Calculated properties

crystal; symmetry; case; method; remark; result
reaction CO* → C* + O* on Al-terminated NiAl(100); -; -; optB88-vdW//rev-vdW-DF2; the same calculation in rev-vdW-DF2 missed its lab check; "forward barrier E_a,fwd, referenced to the adsorbed reactant 0.38 eV; E_TS relative to the gas-phase reactant -1.46 eV"
gaseous GeH3OCH2CH3; -; -; ωB97X-D3(BJ); -; dipole moment 1.14 D
diamond (carbon); -; substitutional W, net spin 1 μB at charge +1 and 2 μB at charge 0; DFT-HSE06; -; "donor level (+/0) above E_v 1.26 eV; donor level (+/0) below E_c 4.04 eV"
the reaction SiI3N(C(CH3)(NCH(CH3)2))(CH(CH3)2)* → SiI2N(C(CH3)(NCH(CH3)2))(CH(CH3)2)* + I* on Co/Si-terminated CoSi2(110); -; -; optB88-vdW//rev-vdW-DF2; "the same calculation in rev-vdW-DF2 missed its lab check; a lower, chelated state may have been missed; further bonds break past the saddle"; forward barrier E_a,fwd, referenced to the adsorbed reactant 0.36 eV
rearranged form of fluorinated β-Ga2O3(010), with terminal F and bridging F; -; recoil ejection of GaF from the surface, kick along the outward normal to the group GaF as a whole with ligands that it shared with its neighbours, which has 2 Ga-O, 3 Ga-F and 1 F-Ga bonds to the surface and whose Ga lies 1.57 Å below the highest atom, 1.37 nm² cell at 0 K, one trajectory after a recoil of 14.49 eV, the departing fragment being the kicked atoms with any ligands that hung on them, less any that have broken away; r2SCAN molecular dynamics; -; "backward pull on the departing fragment at 112.87 fs 0.62 eV/Å; backward pull on the departing fragment at 143.93 fs -3.58 eV/Å; backward pull on the departing fragment at 164.51 fs 0.56 eV/Å; backward pull on the departing fragment at 185.03 fs 2.84 eV/Å; backward pull on the departing fragment at 211.72 fs 0.68 eV/Å"
amorphous ternary oxide containing gallium and zinc in a mole ratio of 1 to 5; -; mean spectrum of 8 random O atoms, defect-free, quenched sample 3, 1 eV broadening, energy scale calibrated to ZnO's measured peak; LAK with a full core hole on r2SCAN geometries; "such values missed their lab check; a learned potential made the glass"; "oxygen K-edge XAS onset (0.25 Mb cross-section threshold) 532.18 eV; O K-edge XAS centroid (528–548 eV) 538.60 eV; O K-edge XAS peak position (only peak) 534.4 eV"
free-standing (101) slab of monoclinic (P21/c) Hf0.5Zr0.5O2 with 8 cation layers; -; Hf and Zr in alternate planes, with 2 H2O taken up on each face per 41 Å² cell; r2SCAN+rVV10; not checked against measurements; energy measured from the monoclinic (P21/c) bulk and a reservoir of free H2O at 0 K 146.9 meV per cation
cyclo[CH(SiI)CHCHCHCH]* → (Cp)* + SiI* on the Ni/Si-terminated NiSi(010) surface (axes b < a < c); -; -; harmonic transition-state theory on optB88-vdW//rev-vdW-DF2; the same calculation in rev-vdW-DF2 missed its lab check on barriers; "log10 of the rate constant of the forward reaction in s⁻¹ at 200 °C 6.9; log10 of the rate constant of the forward reaction in s⁻¹ at 300 °C 8.1; log10 of the rate constant of the forward reaction in s⁻¹ at 400 °C 9.0; log10(k_rev/s⁻¹) at 300 °C, per site at unit coverages 6.2"
orthorhombic perovskite lead zirconate; Pbam; Mo on the Zr site; DFT-HSE06; -; "nearest-neighbor Mo-O distance (charge state -1) 2.10 Å; molybdenum displacement from the lattice site in the -1 charge state 0.07 Å; nearest-neighbor Mo-O distance (charge state -3) 2.07 Å; molybdenum displacement from the lattice site in the -3 charge state 0.08 Å"
SnO2(110) (rutile), hydroxylated, with 4.7 terminal OH/nm² and 4.7 bridging OH/nm²; -; "surface O atom (bonded to 2 Sn, and to Sn of the adsorbate; 0.6 Å below the adsorbate-free surface's top heavy atom) beside the adsorbed product of the step (O)2Sn(NMe2)2* + H2O → (O)2Sn(NMe2)(OH)* + HNMe2 (earlier: Sn(NMe2)4 binds at O-H and loses NMe2 as HNMe2, then the grafted group loses NMe2 as HNMe2 to another O-H), coverage 0.78 per nm²"; PBEsol ΔSCF on r2SCAN+rVV10 geometries; "its lab check passed, but had no case like this; one NMe2 had taken a further hydrogen beforehand, which the equation doesn't show; the product may have lower forms"; "O 1s binding energy (referenced to the vacuum level of the adsorbate-free surface, calibrated to one measured line) 536.10 eV; O 1s core-level shift with respect to the substrate line 0.16 eV"
interstitial O in amorphous In-Ga-Zn oxide (In:Ga:Zn = 2:1:2); -; mean over sites; HISS + transition-state theory with r2SCAN prefactors; "a learned potential made the glass; not checked against measurements; it may sooner change its charge at some sites; a lower hop is often missed"; "decimal logarithm of the per-second rate at which the extra oxide ion moves on over the lowest barrier, charge -2, at 100 °C 4.6; decimal logarithm of the per-second rate at which the extra oxide ion moves on over the lowest barrier, charge -2, at 250 °C 6.9; decimal logarithm of the per-second rate at which the extra oxide ion moves on over the lowest barrier, charge -2, at 400 °C 8.2"
thermal ALD of MoSi2 on Mo/Si-terminated tetragonal MoSi2(110) from MoH2Cp2, then SiH3Cl; -; doses: 10 Pa for 2 s then 100 Pa for 10 s, with 5 s purges; a mean-field microkinetic model on rev-vdW-DF2 (worse than guessing on published processes); "this model missed its lab check; the precursor already loosens a ligand as it lands; the model has no sink for the precursor's carbon, so any that stays limits growth; no growth of MoSi2, with solid C favoured; that may be false, as this functional puts deposition too far uphill"; "net growth per cycle (GPC) of Mo at 300 °C 0.00 atoms/nm²; net growth per cycle (GPC) of Si at 300 °C 0.00 atoms/nm²; net growth per cycle (GPC) of Mo at 400 °C 0.00 atoms/nm²; net growth per cycle (GPC) of Si at 400 °C 0.00 atoms/nm²"
amorphous Al2O3 on (-201) β-Ga2O3; -; "O atom (bonded to 3 Al at 1.75 to 1.99 Å; 2.7 Å from the defect's centre; 1.3 Å into the amorphous Al2O3 from the interface) at an O vacancy with added H (charge +1; 0.9 Å into the amorphous Al2O3 from the interface) in a stack"; PBEsol ΔSCF on HSE06 geometries; "atoms' shifts narrowly missed their lab check; one small model of the interface; the glass has partly ordered; includes this model's interface dipole"; "O 1s XPS binding-energy shift relative to the mean peak position in defect-free β-Ga2O3 0.57 eV; initial-state part of the O 1s shift (relative to the mean line inside the β-Ga2O3 without the defect) -0.24 eV; final-state (screening) part of the O 1s shift (relative to the mean line inside the β-Ga2O3 without the defect) 0.81 eV"
aqueous cleavage of the Si-O bond of Si-OH at a corner of the cage Si4O6, whose other corners bear H (a cluster model of SiO2) by H3PO4; -; 3 further explicit waters, etchant at 1 mol/L, associative path; ωB97M-V/C-PCM//B3LYP-D4; this method missed its lab check; "free energy of the pre-reaction complex with respect to the isolated reactants at 25 °C 7.2 kJ/mol; first transition-state free energy referenced to the reactants at infinite separation (silicon–oxygen bond formation, 25 °C) 37.1 kJ/mol; Gibbs free energy of the first intermediate (adduct) relative to the separated reactants at 25 °C 35.2 kJ/mol"
amorphous ternary oxide containing gallium and zinc in a mole ratio of 5 to 1; -; "O atom (bonded to 3 Ga; 3.63 Å from the defect) at an O vacancy (charge +2; the missing O was bonded to 4 Ga; nearest metals Ga at 2.0 Å, Ga at 2.1 Å, Ga at 2.3 Å, Ga at 2.4 Å and Ga at 3.6 Å)"; HSE06 on r2SCAN geometries; "such values missed their lab check; a learned potential made the glass"; ¹⁷O quadrupolar coupling constant C_Q 5.77 MHz
amorphous In-Ga-Zn-O (In:Ga:Zn = 3:2:1); -; "O atom (bonded to 2 In and 2 Ga; to 1 In and 2 Ga without the defect; 2.55 Å from the defect) at an O vacancy (charge 0; the missing O was bonded to 2 In and 2 Ga; nearest metals Ga at 1.7 Å, Ga at 1.8 Å, In at 2.0 Å, In at 2.4 Å and In at 3.5 Å)"; DFT-r2SCAN; "not checked against measurements; a learned potential made the glass; includes a lasting rearrangement of the glass; with the core hole its sign may differ"; "initial-state O 1s core-level binding energy shift relative to the O average in the defect-free film 0.64 eV; initial-state ΔBE(O 1s) vs. the same atom without the defect 0.50 eV"
gaseous SnHBr; -; name: bromohydridotin; binary-encounter-Bethe (BEB) theory on G0W0 levels//ωB97X-D3(BJ); not checked against measurements; electron energy at the peak of the ionisation cross section 52 eV
amorphous InGaZnO4 of low density (5.24 g/cm³); -; "O atom (bonded to 2 Ga and 1 Zn; 3.86 Å from the defect) at an O vacancy (charge 0; the missing O was bonded to 2 Ga and 1 Zn; nearest metals Ga at 1.3 Å, Ga at 1.5 Å, Zn at 3.1 Å, Ga at 3.9 Å and In at 3.9 Å)"; HSE06 on r2SCAN geometries; "such values missed their lab check; a learned potential made the glass"; ¹⁷O quadrupolar coupling constant C_Q 5.57 MHz
the gas-phase ligand exchange TiH3I + BH3 → TiH4 + BH2I; -; -; collision-limit rate theory on ωB97M-V//ωB97X-D3(BJ); "not checked against measurements; no saddle was found, and the real rate may be far lower; the pair may be trapped as a complex"; "common logarithm of an upper bound on the second-order rate coefficient in cm³ molecule⁻¹ s⁻¹ at 100 °C in the infinite-pressure limit -26.0; common logarithm of an upper bound on the second-order rate coefficient in cm³ molecule⁻¹ s⁻¹ at 200 °C in the infinite-pressure limit -22.5; common logarithm of an upper bound on the second-order rate coefficient in cm³ molecule⁻¹ s⁻¹ at 300 °C in the infinite-pressure limit -20.2; common logarithm of an upper bound on the second-order rate coefficient in cm³ molecule⁻¹ s⁻¹ at 400 °C in the infinite-pressure limit -18.6"
adsorption of OH on InP(100)-(2×2) with P–P dimers, each bonded to one H; -; coverage 0.72 per nm², intact; r2SCAN+rVV10 in VASP; "not checked against measurements; a bond of the surface opens"; adsorption energy (negative if bound) -2.44 eV
cubic vanadium carbide; Fm-3m; cleavage along the (110) plane, cut between atomic planes 1.47 Å apart, with V and C outermost on both sides; r2SCAN+rVV10 on r2SCAN geometries; "not checked against measurements; r2SCAN probably overstates the clean faces' magnetism; the slab has begun to turn into another phase"; "relaxed work of separation W_sep in the 1×1 surface cell (both surfaces combined) 7.15 J m⁻²; ideal work of separation W_sep to create two unrelaxed surfaces 8.15 J m⁻²"
gaseous Lu(OH)3; -; name: trihydroxolutetium; binary-encounter-Bethe (BEB) theory on G0W0 levels//ωB97X-D3(BJ); not checked against measurements; "total electron-impact ionization cross section at 100 eV 10.2 Å²; total electron-impact ionization cross section at 200 eV 9.24 Å²; total electron-impact ionization cross section at 500 eV 6.42 Å²; total electron-impact ionization cross section at 1000 eV 4.33 Å²"
Mo3Si; Pm-3n; dissolved Pt, rich limits set by the pure elements or spontaneous vacancies, ignoring other compounds; RPBE on r2SCAN geometries; "the same calculation in r2SCAN missed its lab check; this route is in doubt"; "equilibrium activation energy Q for diffusion via Mo vacancies in the Mo-rich limit, measured from its lowest-energy site 5.26 eV; equilibrium activation energy Q for diffusion via Mo vacancies in the Si-rich limit, measured from its lowest-energy site 3.22 eV"
reaction Co(acac)2* → Co(CH3C(O)CHC(CH2)O)(acac)* + H* on Co/Si-terminated CoSi(100) precovered with 20.5 Co per nm²; -; 1.56 nm² cell, acac: acetylacetonate; harmonic transition-state theory on optB88-vdW//rev-vdW-DF2; "the same calculation in rev-vdW-DF2 missed its lab check on clean surfaces' barriers; may be too fast, as any rise to the separated fragments isn't counted"; "log10 of the rate constant of the forward reaction in s⁻¹ at 200 °C 8.3; log10 of the rate constant of the forward reaction in s⁻¹ at 300 °C 8.9; log10 of the rate constant of the forward reaction in s⁻¹ at 400 °C 9.4; log10 of the reaction probability per incident gas molecule at 300 °C 0.0"